## K2RbSb3Sn (Cm, monoclinic), (010)-oriented surface, 10.8 Å thick
HISS+SOC results
computed band gap: 0.00 eV